compound	symmetry	method	magnetic moment [μB per atom]
rhombohedral Rb4Y3PuO8	R-3m	r2SCAN+U	0.31
tetragonal CoPd9Zn2	P4/mmm	DFT (r2SCAN)	0.00
cubic Ta6FeIn	Pm-3	DFT (r2SCAN)	0.00
V2Pt9Ag	P4/mmm	DFT (r2SCAN)	0.00
monoclinic TlOsHCl6	Cm	r2SCAN+rVV10	0.00
MoMnNi6	P4/mmm	DFT (r2SCAN)	0.00
monoclinic Bi4Al7CrO18	P2	r2SCAN+U	0.10
Ti3Mn4Al	P4/mmm	DFT (r2SCAN)	0.00
tetragonal Sr4CuZnW2O12	P4/m	r2SCAN+U	0.00
orthorhombic V2MoZn	Cmmm	DFT (r2SCAN)	0.00
tetragonal Zr3Mn2Pt	P4/mmm	DFT (r2SCAN)	0.00
orthorhombic NaCrPu2N4	Cmcm	DFT (r2SCAN)	1.38
Tl2Ce2MnSe6	C2/m	r2SCAN+rVV10	0.45
monoclinic Ca2NiN2	C2/m	DFT (r2SCAN)	0.00
orthorhombic BaMo2F8	Immm	r2SCAN+U	0.00
triclinic CuNpF6	P-1	DFT (r2SCAN)	0.25